compound & symmetry & system & theory & remark & specific surface energy [J/m2] & observed \\
\hline
TaTiVC$_3$ (110) surface & I4mm & 6.5 Å film & DFT-PBE & doubtful: it includes the strain energy of another functional's geometry & 1.4 & - \\
In & I4/mmm & (110) surface, 14.6 Å film & DFT-PBE & - & 0.3 & In (I4/mmm): mean surface energy = 0.674 J/m² (high temperature, near melting point) \\